When CaZrPt2As2 [P63/mmc] is calculated with DFT (r2SCAN), the formation energy is -1.14 eV per atom.
We ran r2SCAN+rVV10 on tetragonal Ta5SnAs4 [I41, No. 80] and found that its formation energy is -0.40 eV per atom.
We ran r2SCAN+rVV10 on tetragonal TlPb2S2Cl [I4/mmm, No. 139] and found that its formation energy is -0.81 eV per atom.
We ran DFT (r2SCAN) on tetragonal CaNbO2N [I4cm, No. 108] and found that its formation energy is -2.52 eV per atom.
When HoAg2Ga [Fm-3m] is calculated with DFT (r2SCAN), the formation energy is -0.33 eV per atom.
We ran DFT (r2SCAN) on hexagonal Li2Se2 [P63/mmc, No. 194] and found that its formation energy is -1.01 eV per atom.
When monoclinic Si2B3O4N3 [C2, No. 5] (treated as non-magnetic) is calculated with DFT (r2SCAN), the formation energy is -2.16 eV per atom.
When GeP2 [Pmc21] is calculated with r2SCAN+rVV10, the formation energy is 0.00 eV per atom.